Simulation summary

tetragonal PtS, (001) plane strained biaxially by +1.5% by PET-MAD-S 1.6 (machine-learned potential) -> energy difference ΔE with respect to the unstrained lattice 3.541 meV per atom, mean in-plane normal stress in the tension-positive convention 2.032 GPa
GeO4Sn2Zn in Imm2, #44, at 3 GPa by rev-vdW-DF2 -> average electron effective mass 0.36 mₑ
NaS2V in C2/m, #12, (001) plane strained biaxially by +3% by GGA-PBEsol -> a-axis lattice constant 6.157 Å, lattice constant b 3.531 Å, lattice parameter c 6.812 Å, ρ_calc 3.248 g cm⁻³, mean distance to the closest neighbouring atom 2.525 Å, shortest S–X distance (X in the first shell) 2.431 Å
In2PSb in P-4m2, #115, sheared by +3.6% between the [100] and [001] axes by LDA -> lowest Γ-point phonon frequency excluding acoustic modes (imaginary reported as negative) 47.96 cm^-1
W3MoTe8 in Imm2 by GGA-PBE (remark: doubtful: it includes the strain energy of another functional's geometry) -> formation energy -0.1 eV atom⁻¹
Hf3O8Zr in P-4m2, #115, +1.5% [100] uniaxial strain by HSE06@PBE -> calculated bandgap 6.3 eV
B2C6Mn6Ta7 in P6/m, #175 by GGA-PBE -> formation energy -0.1 eV atom⁻¹
LiAg in P3m1, +1% uniaxial strain along [11-20] by SCAN -> density of states N(E) averaged over approximately EF ± 0.2 eV 0.324 states/eV per atom, Fermi velocity averaged over the Fermi surface 10.07 10⁵ m/s